First-principles data

Task: estimate the r2SCAN ΔSCF on r2SCAN+rVV10 geometries result for a Br atom (bonded to 3 Ir of the surface) of reacted TiBr4 (split into Br3Ti (on Ir and O) and Br (on Ir)) on Ir(111)-(2×2)-O (θ = 1/4, fcc sites) (surface coverage 0.98 nm⁻²) (remark: not checked against measurements; other products may be lower).
Answer: Br 3d5/2 binding energy shift relative to Br bonded to Ti in gas-phase TiBr4 (work function of the adsorbate-free surface added) -1.37 eV, Br 3d5/2 BE shift, initial-state part (adsorbate-free surface WF added, reference: Br bonded to Ti in gas-phase TiBr4) 1.55 eV and Br 3d5/2 BE shift due to final-state effects, referenced to Br bound to Ti in TiBr4 vapor (WF of the adsorbate-free surface added to the BE) -2.92 eV

Q: What does DFT-HSE06 give for the Li_i–Lu_Hf complex in monoclinic hafnium dioxide (P21/c) (charge +1, spin 1/2, about C1 symmetry, nucleus: O with 3 Hf at 2.05 to 2.15 Å, 2.7 Å from the atom with the most spin)?
A: The isotropic hyperfine parameter a for ¹⁷O is -7.00 MHz, the anisotropic ¹⁷O hyperfine coupling constant b (A∥ = a + 2b) is -8.02 MHz, the ¹⁷O quadrupolar coupling constant C_Q is 0.76 MHz, the asymmetry parameter of the electric-field-gradient (EFG) tensor is 0.70, the net spin within the atom's Voronoi cell is 0.045 electrons and the PAW-sphere s spin population of the atom is 0.001 electrons.

Task: estimate the DFT-r2SCAN result for an O atom (bonded to 1 Ga and 2 Zn; 3.49 Å from the defect) at an O vacancy holding two H (charge 0; as two H on metals; the missing O was bonded to 1 Ga and 3 Zn; nearest metals Ga at 1.8 Å, Zn at 2.1 Å, Zn at 2.2 Å, Zn at 3.1 Å and Zn at 3.2 Å) in amorphous gallium-zinc oxide (1:2 Ga:Zn) (remark: such values missed their lab check; a learned potential made the glass; includes a lasting rearrangement of the glass).
Answer: NQCC C_Q for ¹⁷O 4.03 MHz and EFG tensor asymmetry 0.22

Task: estimate the DFT-r2SCAN result for the point defect Li_Ga in wurtzite gallium(III) nitride (P63mc) (charge -2, C3v symmetry, local vibrational mode: the highest of 7, mostly of atoms other than the defect's Li, 2-fold degenerate) (remark: may lie within the host's longitudinal optical band).
Answer: ω_harm 759 cm^-1

Task: estimate the PBE0-D3(BJ) on r2SCAN+rVV10 geometries result for the reaction Nb-O + HBr → Nb-Br + H-O of one molecule with one Nb-O bond in Nb2O5 in the amorphous state (one bond chosen as representative, 1.94 Å long, coordination 7 O at the attacked Nb and 2 Nb at the leaving O, angle at that O 166°) (remark: a learned potential made the glass).
Answer: calculated band gap at Γ of the host cell before the molecule is added 4.86 eV and calculated HOMO–LUMO gap of the reactant-complex cell at Γ 4.50 eV

Q: What does rev-vdW-DF2 give for CH3O adsorbed on Ru(0001) precovered with 1.9 chd per nm² (1.59 nm² cell, chd: 1,3-cyclohexadiene) (remark: this method missed its lab check on clean surfaces; the clean surface's cell may differ in width)?
A: The shift in adsorption energy vs. the clean surface (positive if weaker) is 0.17 eV.

Task: estimate the DFT-HSE06 result for a nitrogen dangling bond with two Ga neighbours and one Al neighbour plus an added F atom, near the interface of Si3N4 grown on the polar faces of Al0.25Ga0.75N (d = 1.1 Å into Al0.25Ga0.75N, interface 2: N-polar Al0.25Ga0.75N(000-1)/Si3N4) (remark: one site in one model; the site was built around H, so may be tight; a lower structure may be missing; the passivant doesn't stay bonded at the defect; the defect moves or rebonds away from this site; not checked against measurements).
Answer: ΔE_b (positive if bound) with respect to F_i 6.0 Å deep in the Al0.25Ga0.75N, E_F = E_CBM(Al0.25Ga0.75N) 0.85 eV

Q: What does rev-vdW-DF2 give for a bilayer of WSSe (S-W-Se from the bottom) on WSSe (Se-W-S from the bottom) midway between AbA BcB and AbA CaC stacking (under a vertical pressure of 2 GPa, sites lettered from the bottom, anions in capitals) (remark: not checked against measurements; sensitive to the choice of valence shells)?
A: The enthalpy relative to AbA BcB stacking is 29.02 meV per unit cell and the distance from the top atomic plane of the lower layer to the bottom atomic plane of the upper layer is 2.919 Å.

Task: estimate the DD-r2SCAN result for Si on La's site in hexagonal La2O3 (P-3m1) (net spin 1 μB at charge 0 and 0 μB at charge -1, in a metastable form at charge -1) (remark: one charge is never the lowest (negative U); depends on the cell's size).
Answer: (0/−) CTL above the VBM 5.42 eV and (0/−) CTL below the CBM 0.61 eV

Task: estimate the r2SCAN+rVV10 result for a shorted capacitor of polar (Pca21) Hf0.5Zr0.5O2 (001) between Si-ended CoSi2(001) electrodes (8 cation planes thick, ordered alloy, fluorite-type CoSi2 strained to fit the film, abrupt single-domain model, polarization counted from cubic fluorite, with 1/2 H added for each outermost cation at its top interface, polarized away from the top interface) (remark: the same calculation in HSE06 missed its lab check; the electrode is strained by up to 5.1%).
Answer: conduction-band offset from the electrode Fermi level (P away from the interface) 1.39 eV, φ_Bn at the interface where P points from the film into the electrode 1.52 eV, φ_Bp at the interface where P points from the electrode into the film 3.19 eV and hole Schottky barrier height with polarization pointing toward the interface 3.06 eV

Q: What does DFT-PBEsol give for Ga+Gd co-substituted rocksalt AlN (cation-site fractions: 4.17% Ga, 4.17% Gd) (cell and ions relaxed to zero stress, single Al44Ga2Gd2N48 SQS cell) (remark: not checked against measurements)?
A: The a-axis length is 4.109 Å.

Q: What does DFT-r2SCAN give for a Ga atom (bonded to 4 O; 3.92 Å from the defect) at interstitial H (charge +1; as a hydroxyl; nearest metals Zn at 2.3 Å, Zn at 2.4 Å, Zn at 2.5 Å, Zn at 2.6 Å and In at 2.8 Å) in In-Ga-Zn oxide (amorphous, 1:3:6 metal atomic ratio) (remark: such values missed their lab check; a learned potential made the glass; includes a lasting rearrangement of the glass; the sign means little, as η is near 1)?
A: The gallium-71 quadrupolar coupling C_Q is 14.9 MHz and the EFG tensor asymmetry is 0.97.

Q: What does RPBE//rev-vdW-DF2 give for formation of cyclo[CCHCHCHCH]* and H* from cyclo[CCH2CHCHCH]* on the HfN(100) facet with Hf/N termination (remark: not checked against measurements)?
A: The reaction energy E_rxn, non-interacting separate adsorbates is -1.00 eV.

Task: estimate the r2SCAN-D4//ωB97X-D3(BJ) result for the product complex of the gas-phase abstraction Al(CH3CH(CH3)O)(CH3)2 + NH2 → Al(CH3CH(CH2)O)(CH3)2 + NH3 (doublet) (remark: not checked against measurements).
Answer: 298 K enthalpy referenced to the isolated reactants -126.8 kJ/mol

Q: What does all-electron r2SCAN ΔSCF on r2SCAN+rVV10 geometries give for a C atom (bonded to 3 F and C) of gaseous 2,2,2-trifluoroethanol (CF3CH2OH) (isolated gas-phase molecule)?
A: The carbon 1s core-electron binding energy shift (ΔCEBE) from C bonded to 4 H in gaseous CH4 is 7.55 eV.

Task: estimate the rev-vdW-DF2 result for Ta impurity at the coincidence-matched Rh(111)/bilayer-graphene heterointerface (interfacial area of 0.81 nm² per solute, 13:16 surface-cell matching, rotated 13.9°, strains of -1.6% and -1.6% applied to the graphene) (remark: the same calculation in r2SCAN missed its lab check; an idealized interface, with no sites tried inside the graphene).
Answer: ΔW_sep per solute atom (Rice-Wang), solute on the Rh fracture surface, negative for embrittlement 0.03 eV

Q: What does PBE0-D3(BJ) on r2SCAN+rVV10 geometries give for the reaction Al-O + NH3 → Al-NH2 + H-O of one molecule with one Al-O bond in Al2SiO5 in the amorphous state (attack on Al bonded to 4 O, cleaving one typical 1.8 Å bond to O that links 3 Al, at 123° and 127° to that bond) (remark: not checked against measurements; a learned potential made the glass; other bonds change too; the search is unsure in glasses with a metal)?
A: The encounter complex energy relative to the infinitely separated molecule and glass is 1.93 eV.

Task: estimate the optB88-vdW//rev-vdW-DF2 result for the reaction RuF5* + Si* → RuF4* + SiF* on Ru/Si-terminated CsCl-type RuSi(110) precovered with 14.4 Si per nm² (cell cross-section 0.97 nm^2) (remark: the same calculation in rev-vdW-DF2 missed its lab check on clean surfaces' barriers; an adsorbed state may be short-lived; it may split as it lands; the surface itself rearranges; the barrier may be far too high, as the path may not begin at the reactant's lowest pose; the path may rise further; only an estimate, as no saddle converged).
Answer: activation barrier from reactants adsorbed at infinite separation 1.69 eV

Task: estimate the DFT-HSE06 result for the O_C–Al_C complex in C (carbon) (Fd-3m) (charge 0, spin 1/2, about Cs symmetry, nucleus: C with 3 C at 1.48 to 1.50 Å, with the most spin).
Answer: carbon-13 contact hyperfine coupling 146 MHz, dipolar part of the ¹³C hyperfine interaction, (A∥ − A_iso)/2 77.9 MHz, net spin within the atom's Voronoi cell 0.667 electrons, PAW-sphere s spin population of the atom 0.035 electrons and N_p↑ − N_p↓ in the atom's PAW sphere 0.425 electrons

Q: What does r2SCAN+rVV10 give for a gain peak (mostly the symmetric C-H stretch of CH3 bonded to Si) in the infrared difference spectrum (after less before, reacting groups only, field normal to the surface, 20 cm-1 line width) of the step SiMe3(NMe2) → SiMe3* + NMe2* on pristine Ag(111) slab (supercell cross-section 1.2 nm²) (remark: such values missed their lab check in r2SCAN+rVV10; the product may have lower forms)?
A: The harmonic vibrational wavenumber ν̃ is 2974 cm^-1.

Task: estimate the DFT-r2SCAN result for ZnO (zinc(II) oxide) (P63mc) (wurtzite, [0001] tension under constant 2 GPa hydrostatic tensile stress, other stress components relaxed, stress and strain relative to the hydrostatic state).
Answer: enthalpy per atom at 1% tensile strain relative to zero strain 0.6 meV atom⁻¹, enthalpy per atom at 2.5% tensile strain relative to zero strain 3.6 meV atom⁻¹, enthalpy per atom at 5% tensile strain relative to zero strain 14.9 meV atom⁻¹, enthalpy per atom at 7.5% tensile strain relative to zero strain 34.4 meV atom⁻¹, enthalpy per atom at 10% tensile strain relative to zero strain 62.0 meV atom⁻¹ and enthalpy per atom at 12.5% tensile strain relative to zero strain 97.5 meV atom⁻¹

Q: What does DFT-PBEsol give for perovskite-phase BaTiO3 with 1 bismuth and 1 sodium co-substituted for barium in every 8 formula units (lowest-energy configuration found, relaxed at zero stress, space group Cm, pseudocubic axes a ≤ b ≤ c, single domain, clamped, 0 K) (remark: the same calculation in r2SCAN+rVV10 missed its lab check; a very soft mode makes the permittivity uncertain along one axis; functionals give different space groups; the cell is polar, so this may be a frozen ferroelectric's response)?
A: The orientationally averaged static dielectric constant is 260, the static dielectric tensor component ε_aa is 378, the static relative permittivity along the b axis is 378 and the static permittivity parallel to the c axis is 22.4.

Q: What does optB86b-vdW on r2SCAN geometries give for the point defect Zr_Nb in NbSi2 (niobium disilicide) (P6222) (chemical potentials bounded by the elemental phases or spontaneous vacancy formation, competing compounds not considered) (remark: not checked against measurements)?
A: The heat of solution of bulk zirconium at the Nb-rich limit is 0.02 eV and the heat of solution of bulk zirconium at the Si-rich limit is -1.57 eV.

Task: estimate the r2SCAN on r2SCAN+rVV10 geometries result for a surface O atom (bonded to H and Si, and to Ti of the adsorbate; 3.3 Å below the adsorbate-free surface's top heavy atom) beside intact adsorbed TiF4 on trimethylsilylated α-cristobalite SiO2(101) (2.4 OSiMe3/nm², 2.4 OH/nm²) (surface coverage 0.61 nm⁻²) (remark: one of several forms of this termination).
Answer: Bader effective charge of oxygen in the ground state -1.46 e and final-state Bader charge of O, including the core-hole charge -0.91 e

Task: estimate the ωB97M-V/SMD//B3LYP-D4 result for the hydrolysis of the Ge-Ge bond in Ge(OH)F2-GeH3 (a cluster model of germanium) in aqueous solution (neat H₂O, associative path, 3 added explicit H₂O) (remark: this method missed its lab check).
Answer: electronic energy ΔE of the product complex referenced to the free reactants -22.6 kJ/mol

Q: What does HSE06 on r2SCAN geometries give for a Ga atom (bonded to 4 O at 1.82 to 1.90 Å) (the higher in coupling of 2 such) in amorphous gallium-zinc oxide (1:1 Ga:Zn) (defect-free quenched configuration #7) (remark: such values missed their lab check; a learned potential made the glass)?
A: The gallium-71 quadrupolar coupling C_Q is 24.0 MHz.

Task: estimate the rev-vdW-DF2 with HSE06 band edges result for the point defect N_Se in ordered Mg0.25Zn0.75Se (P-43m) (atomically ordered alloy, each species in equilibrium with its pure elemental phase) (remark: not checked against measurements).
Answer: midgap formation energy 1.99 eV and most stable charge state with the Fermi level at midgap -1 e

Task: estimate the r2SCAN+rVV10//rev-vdW-DF2 result for the reaction Si2H6* → 2 SiH3* on Ni-terminated δ-Ni2Si(100) (axes b < a < c) precovered with 2.9 PF3 per nm² (cell cross-section 1.05 nm^2) (remark: the same calculation in rev-vdW-DF2 missed its lab check on clean surfaces' barriers; the barrier may be too high, as the path starts above the reactants' lowest state; the saddle has no imaginary mode on a rigid slab; the layer rearranges into a higher form than its reference, and a lower one may exist; the barrier may be too low, as DFT didn't follow the whole path; an earlier saddle may be higher).
Answer: E_TS relative to the gas-phase reactant -2.21 eV

Task: estimate the HSE06 on r2SCAN geometries result for an O atom (bonded to 3 Ga; 3.89 Å from the defect) at an O vacancy (charge +2; the missing O was bonded to 3 Ga; nearest metals Ga at 1.9 Å, Ga at 2.2 Å, Ga at 2.8 Å, Ga at 3.0 Å and Ga at 3.3 Å) in amorphous indium-gallium oxide (1:5 In:Ga) (remark: such values missed their lab check; a learned potential made the glass; includes a lasting rearrangement of the glass; the sign means little, as η is near 1).
Answer: NQCC C_Q for ¹⁷O 5.28 MHz

Q: What does DD-PBE0 on HSE06 geometries give for the v_O–La_Hf complex in ordered Hf0.5Zr0.5O2 (Pc) (polar orthorhombic phase, Hf and Zr in alternate (001) planes, charge +2, spin 1/2, on the O site with 2 Hf and 1 Zr at a mean 2.11 Å, about C1 symmetry, nucleus: La with 8 O at 2.28 to 3.24 Å, part of the defect, 4.7 Å from the atom with the most spin) (remark: the defect's images may have set the spin's place; the isotropic part lacks core polarization)?
A: The A_iso(¹³⁹La) is 32.3 MHz and the anisotropic ¹³⁹La hyperfine coupling constant b (A∥ = a + 2b) is 18.4 MHz.

Q: What does rev-vdW-DF2 on r2SCAN+rVV10 geometries give for the reaction Si-N + HCl → Si-Cl + H-N of one molecule with one Si-N bond in Si2N2O in the amorphous state (one reaction site chosen for its low-lying saddle point, scissile bond 1.72 Å, target Si with a first shell of 1 O and 3 N, leaving N shared by 3 Si at 87° and 122° to the scissile bond) (remark: the same calculation in r2SCAN+rVV10 missed its lab check on reaction energies; a learned potential made the glass; the attacked bond doesn't fully break)?
A: The energy of the product minus that of the free molecule plus the empty glass is 0.13 eV.

Q: What does optB88-vdW//rev-vdW-DF2 give for the formation of NH₂NH* and HBr* from N₂H₄* and Br* on the (001) facet of β-Mo₂N terminated by both molybdenum and nitrogen (remark: the same calculation in rev-vdW-DF2 missed its lab check; a lower minimum lies just before the saddle; no saddle, and the path may rise further)?
A: The E_max(proposed path) − ΣE(separately adsorbed reactants) is 1.76 eV.